HSE predicts that the (100) surface of orthorhombic hafnium digermanide (space group Cmcm, No. 63) (7.6 Å thin film) has a work function of 4.68 eV.
r²SCAN predicts that the (010) surface of PtNiGe2 (space group P21/m) (7.2 Å film) has a work function of 4.77 eV.
r²SCAN predicts that the (010) surface of orthorhombic Sn4Co (space group Ccce, No. 68) (23.0 Å thin film) (remark: doubtful: this method may have relaxed the cell to another structure than the given one) has a work function of 4.54 eV.
HISS+SOC predicts that a slab model of the (001) surface of InPt3Rh (thickness ≈ 8 Å, indexed as {110} in the underlying tetragonal cell, Al substituted for the outermost In) has a work function of 5.20 eV.
r²SCAN gives the (010) surface of monoclinic La6GeSe5 (space group C2/m, No. 12) (12.8 Å thin film) a work function of 2.34 eV.
r²SCAN predicts that the (110) surface of HfFePtAl (space group F-43m) (8.7 Å film) has a work function of 4.46 eV.
LDA predicts that antimony-site tellurium (site 2 of 2) in a sheet of InSbSe (on 1 of 12 sublattice sites) (remark: doubtful) has a work function of 4.04 eV.
LDA gives the (100) surface of tetragonal Al2Ni2Y (space group I4/mmm, No. 139) (5.9 Å thin film) a work function of 4.18 eV.
HSE predicts that the (100) surface of tetragonal Ni2PtFe (space group I4/mmm, No. 139) (3.6 Å thin film) (remark: doubtful: the cells may be in different spin or electronic states, so their differences needn't come from the stated change) has a work function of 4.44 eV.
GGA-PBEsol gives the (11-20) surface of PtAu3 (space group R-3m) (8.5 Å film) a work function of 5.09 eV.
LDA gives the (100) surface of tetragonal Au2RhSc (space group I4/mmm, No. 139) (3.9 Å thin film) a work function of 4.61 eV.
r²SCAN predicts that the (110) surface of orthorhombic Al3Ag7 (space group Pmm2, No. 25) (7.1 Å thin film) has a work function of 4.48 eV.